Simulation summary

According to HSE06, Cd4MnPd5 (P4/mmm) (spins ferromagnetic) has an E_f of -0.60 eV atom⁻¹.